Calculations on Hf2SiC (10-10) in P63/mmc with RPBE yield a DFT-RPBE adsorption energy E_ads of N of -1.53 eV.